Q: What does hybrid DFT (HSE06) give for trigonal BaNi2As2 (P-3m1, #164)?
A: The lowest optical phonon at the zone centre (negative if imaginary) is 91.92 cm⁻¹.